{"formula": "Bi6 Na1 Y1", "sg": "P4/mmm, #123", "case": "at p = 4.5 GPa", "xc": "DFT-PBE", "density of states within about 0.2 eV of the Fermi level [states/eV per atom]": 0.445}
{"formula": "Li1 Nb1 O3", "sg": "Cc, #9", "case": "at p = 12 GPa", "xc": "DFT (r2SCAN)", "remark": "doubtful: it includes the strain energy of another functional's geometry", "enthalpy relative to the R-3c structure [meV/atom]": -47.89}